DFT results

r2SCAN gives the LaIr2B2C (100) surface (space group I4/mmm, No. 139) (t_film = 5.8 Å) an E_surf of 2.16 J/m2.
LDA gives the Sc4GaC2Sb (11-20) surface (space group P-6m2, No. 187) (t_film = 6.6 Å) (remark: doubtful: it includes the strain energy of another functional's geometry) an E_surf of 1.48 J/m2.
EAM (force field) gives the AuAg (10-10) surface (space group P-3m1, No. 164) (t_film = 9.9 Å) (remark: doubtful: the cells may differ in a second way, such as a distortion that only some of them made, so their differences needn't come from the stated change) an E_surf of 0.94 J/m2.
r2SCAN predicts that the Ca2CdO3 (001) surface (space group Immm, No. 71) (t_film = 10.0 Å) has an E_surf of 1.62 J/m2.
HSE06 predicts that the Na2Cu2CrTe4 (010) surface (space group C2/m, No. 12) (t_film = 4.0 Å) (remark: doubtful: it includes the strain energy of another functional's geometry) has an E_surf of 0.30 J/m2.
r2SCAN+SOC predicts that the (11-20) surface of Sr2P (space group R-3m) (8.8 Å film) has an E_surf of 0.61 J/m2.
MEAM (force field) gives the L12 PdCu3 (311) surface (space group Pm-3m, No. 221) (t_film = 6.6 Å) an E_surf of 1.53 J/m2.
PBEsol gives the FeB-type HfSi (001) surface (t_film = 5.2 Å) an E_surf of 2.55 J/m2.
HSE06 predicts that the (001) surface of HfTa5Mo6 (space group Immm) (6.8 Å film) (remark: doubtful: it includes the strain energy of another functional's geometry) has an E_surf of 3.02 J/m2.
MACE-MPA-0 (machine-learned potential) gives the (0001) surface of Cr3Fe (space group R-3m) (4.0 Å film) an E_surf of 3.02 J/m2.
PET-MAD-S 1.6 (machine-learned potential) predicts that the Ca3PtGa3Sn2 (10-10) surface (space group P-62m, No. 189) (t_film = 6.2 Å) has an E_surf of 0.83 J/m2.
HISS gives the Mn2Co3Al (100) surface (space group Cmmm, No. 65) (t_film = 7.9 Å) (remark: doubtful: it includes the strain energy of another functional's geometry) an E_surf of 1.00 J/m2.
r2SCAN gives the Zr2VCo3 (10-10) surface (space group P63/mmc, No. 194) (t_film = 8.7 Å) an E_surf of 2.44 J/m2.
HSE12+SOC predicts that the ThNCl (100) surface (space group P4/nmm, No. 129) (t_film = 12.1 Å) (remark: doubtful: it includes the strain energy of another functional's geometry) has an E_surf of 0.93 J/m2.
PBEsol predicts that the VP4 (001) surface (space group C2/c, No. 15) (t_film = 5.4 Å) has an E_surf of 1.10 J/m2.
LDA (VWN) gives the (110) surface of ZrInSn2 (space group P4/mmm) (10.9 Å film) (remark: doubtful: it includes the strain energy of another functional's geometry) an E_surf of 0.83 J/m2.
PET-OMat-S (machine-learned potential) predicts that the Pt4Cu5 (001) surface (space group I4/mmm, No. 139) (t_film = 5.7 Å) has an E_surf of 1.79 J/m2.
HSE06 predicts that the CaPdCuGa (11-20) surface (space group R3m, No. 160) (t_film = 4.3 Å) (remark: doubtful: it includes the strain energy of another functional's geometry) has an E_surf of 0.96 J/m2.
r2SCAN+rVV10 predicts that the Sr2NH (11-20) surface (space group R-3m, No. 166) (t_film = 13.2 Å) has an E_surf of 1.11 J/m2.
PBEsol predicts that the Mn2FeB2 (101) surface (space group P4/mbm, No. 127) (t_film = 9.0 Å) has an E_surf of 3.52 J/m2.
PBEsol predicts that the PbSn2SSe2 (110) surface (space group I4/mmm, No. 139) (t_film = 5.9 Å) has an E_surf of 0.17 J/m2.
LDA predicts that the Pb3SnSe4 (110) surface (space group P4/mmm, No. 123) (t_film = 15.1 Å) (remark: doubtful: it includes the strain energy of another functional's geometry) has an E_surf of 0.25 J/m2.
PBEsol gives the BaThSb2 (10-10) surface (space group R-3m, No. 166) (t_film = 9.3 Å) (remark: doubtful: the cells may differ in a second way, such as a distortion that only some of them made, so their differences needn't come from the stated change) an E_surf of 1.09 J/m2.
PET-MAD-S 1.6 (machine-learned potential) gives the BeTlBr3 (001) surface (space group C2/m, No. 12) (t_film = 21.7 Å) an E_surf of 0.05 J/m2.